InGa3Al4SbAs7 in #1 by DFT-LDA (remark: doubtful: it includes the strain energy of another functional's geometry) → energy of mixing from InGa3Al4As8 and InGa3Al4Sb8 in the C2 structure 14.93 meV/atom